Simulation summary

According to DFT (r2SCAN), ordered Ba0.75Sr0.25B6 (P4/mmm, No. 123) has a B–B nearest-neighbor distance of 1.70 Å, a minimum strontium–boron bond distance d_min of 3.10 Å and a minimum barium–boron bond distance d_min of 3.13 Å.

According to DFT (r2SCAN), La2RhZnIn (P21/m, No. 11) has a minimum rhodium–zinc bond distance d_min of 2.55 Å, a minimum zinc–indium bond distance d_min of 2.74 Å and a minimum lanthanum–rhodium bond distance d_min of 2.76 Å.

According to DFT (r2SCAN), Cd2(SO4)(OH)2 (P21/c, No. 14) has a minimum hydrogen–oxygen bond distance d_min of 0.97 Å, a minimum sulfur–oxygen bond distance d_min of 1.47 Å and a minimum cadmium–oxygen bond distance d_min of 2.21 Å.

At the DFT (r2SCAN) level, BaCoSn3 (I4mm, No. 107) shows a minimum cobalt–tin bond distance d_min of 2.50 Å and a minimum barium–tin bond distance d_min of 3.48 Å.

According to r2SCAN+rVV10, Cs2LiTiSb2 (Ibam, No. 72) has a minimum titanium–antimony bond distance d_min of 2.76 Å, a minimum lithium–antimony bond distance d_min of 2.94 Å and a minimum cesium–antimony bond distance d_min of 3.81 Å.

According to DFT (r2SCAN), FeAl (Cm, No. 8) has a Fe–Fe nearest-neighbor distance of 2.43 Å and a minimum iron–aluminum bond distance d_min of 2.51 Å.

According to DFT (r2SCAN), GdBiF6 (Amm2, No. 38) has a minimum bismuth–fluorine bond distance d_min of 2.27 Å and a minimum gadolinium–fluorine bond distance d_min of 2.34 Å.

According to DFT (r2SCAN), NaCuMnSe2 (P3m1, No. 156) has a minimum manganese–selenium bond distance d_min of 2.47 Å, a minimum copper–selenium bond distance d_min of 2.49 Å and a minimum sodium–selenium bond distance d_min of 2.94 Å.